Simulation summary

derived from a search for surface states (r2SCAN) run on stolzite (lead(II) tungstate) (remark: may differ on a face or cut of like energy) finished: share of the crystal's semilocal gap that the face keeps = 100 %
r2SCAN run on Ta7V6 [R-3m] finished: magnetic moment = 0.00 μB/atom